Computed values

At the r2SCAN+rVV10 level, VAuK₂Se₄ [Fddd] shows a cell volume per atom of 27.6 Å3/atom.
According to r²SCAN, AlNi₆Si [P4/mmm] has a L* of 83, an a* of 0.00, a yellowness (b*) of 5 and a C* of 5.